DFT results

[r2SCAN+U] TbFeO3 (R3c) (remark: 4f levels left out): calculated band-gap energy = 2.92 eV
[HSE] ZnAu2SiTe4 (I-4, No. 82): V/N = 29.3 A^3/atom